Q: What does r2SCAN meta-GGA give for Pd on Nb's site in amorphous NbN (mean over sites) (remark: not checked against measurements; a learned potential made the glass; only 1 site gave a value; sites were chosen for an easy hop of the host's atom)?
A: The activation energy of the vacancy hop relative to that of Nb itself (difference in barriers minus vacancy binding) is 0.29 eV.